DFT results

loss of H⁺ from the neutral complex [HfCl(OH)$_{3}$(H$_{2}$O)$_{2}$] to give [HfCl(OH)$_{4}$(H$_{2}$O)]⁻ in water by r2SCAN-D4/SMD//B3LYP-D4 with no outer waters and a literature proton hydration energy (remark: the same calculation in ωB97M-V/SMD missed its lab check; the method's mean absolute error on like measurements is 4.0 log units) => pKa (25 °C) 7.2
[ZnF$_{2}$(H$_{2}$O)$_{4}$](aq) ⇌ [ZnF$_{2}$(OH)(H$_{2}$O)]⁻(aq) + 2 H$_{2}$O + H⁺(aq) by ωB97M-V/C-PCM//B3LYP-D4 with no outer waters and a literature proton hydration energy (remark: the same calculation in ωB97M-V/SMD missed its lab check) => pKa (25 °C) 7.9
aqueous protolysis reaction [Co(C$_{2}$H$_{3}$N$_{3}$)(H$_{2}$O)$_{5}$]³⁺ ⇄ [Co(C$_{2}$H$_{3}$N$_{3}$)(OH)(H$_{2}$O)$_{4}$]²⁺ + H⁺, ligand, in any protonation state: 1,2,4-triazole by ωB97M-V/SMD//B3LYP-D4 with 12 explicit outer waters (remark: this method missed its lab check; the method's mean absolute error on like measurements is 1.6 log units) => pKa (25 °C) 3.9, standard Gibbs free energy of reaction at 25 °C 22.2 kJ mol⁻¹
the aqueous equilibrium [VOF(OH)(H2O)3]⁺ ⇌ [VOF(OH)2] + 2 H2O + H⁺ by ωB97M-V/C-PCM//B3LYP-D4 with no outer waters and a literature proton hydration energy (remark: the same calculation in ωB97M-V/SMD missed its lab check) => pKa (25 °C) -13.0
the aqueous equilibrium [Co(NH3)2(H2O)4]²⁺ ⇌ [Co(NH3)2(OH)(H2O)3]⁺ + H⁺ by LC-ωPBE-D3(BJ)/SMD//B3LYP-D4 with no outer waters and a literature proton hydration energy (remark: the same calculation in ωB97M-V/SMD missed its lab check; the method's mean absolute error on like measurements is 4.1 log units) => pKa (25 °C) 12.3
ionization of [Sc(HO$_{2}$)(H$_{2}$O)$_{5}$]²⁺ in water to H⁺ and the conjugate base [Sc(HO$_{2}$)(OH)(H$_{2}$O)$_{4}$]⁺, ligand, in any protonation state: peroxide by r2SCAN-D4/SMD//B3LYP-D4 with no outer waters and a literature proton hydration energy (remark: the same calculation in ωB97M-V/SMD missed its lab check; the method's mean absolute error on like measurements is 4.0 log units) => pKa (25 °C) 3.9
the aqueous equilibrium C2H4O3 ⇌ C2H3O3⁻ + H⁺, ligand, in any protonation state: glycolate by r2SCAN-D4/SMD//B3LYP-D4 with no outer waters and a literature proton hydration energy (remark: the same calculation in ωB97M-V/SMD missed its lab check; the method's mean absolute error on like measurements is 3.4 log units) => pKa (25 °C) 4.8
acid dissociation [AgCl(H$_{2}$O)$_{2}$] ⇌ [AgCl(OH)]⁻ + H$_{2}$O + H⁺ in aqueous solution by PBE0-D3(BJ)/SMD//B3LYP-D4 with no outer waters and a literature proton hydration energy (remark: the same calculation in ωB97M-V/SMD missed its lab check; the method's mean absolute error on like measurements is 4.1 log units) => pKa (25 °C) 12.1
the aqueous equilibrium [TiF(OH)3(H2O)2] ⇌ [TiF(OH)4]⁻ + H2O + H⁺ by PBE0-D3(BJ)/SMD//B3LYP-D4 with no outer waters and a literature proton hydration energy (remark: the same calculation in ωB97M-V/SMD missed its lab check; the method's mean absolute error on like measurements is 4.1 log units) => pKa (25 °C) 6.7
the aqueous equilibrium [Si(C6H4O2)2(OH)]⁻ + H2O ⇌ [Si(C6H4O2)2(OH)2]²⁻ + H⁺, ligand, in any protonation state: catecholate by r2SCAN-D4/SMD//B3LYP-D4 with no outer waters and a literature proton hydration energy (remark: the same calculation in ωB97M-V/SMD missed its lab check; the method's mean absolute error on like measurements is 4.0 log units) => pKa (25 °C) 13.9
acid dissociation equilibrium C$_{7}$H$_{5}$NO$_{4}$ ⇌ H⁺ + C$_{7}$H$_{4}$NO$_{4}$⁻ in aqueous solution, ligand, in any protonation state: dipicolinate by r2SCAN-D4/SMD//B3LYP-D4 with no outer waters and a literature proton hydration energy (remark: the same calculation in ωB97M-V/SMD missed its lab check; the method's mean absolute error on like measurements is 3.4 log units) => pKa (25 °C) 1.7
[BiCl(H₂O)₇]²⁺ = [BiCl(OH)(H₂O)₄]⁺ + 2 H₂O + H⁺ (aqueous) by LC-ωPBE-D3(BJ)/SMD//B3LYP-D4 with no outer waters and a literature proton hydration energy (remark: the same calculation in ωB97M-V/SMD missed its lab check; the method's mean absolute error on like measurements is 4.1 log units) => pKa (25 °C) 0.0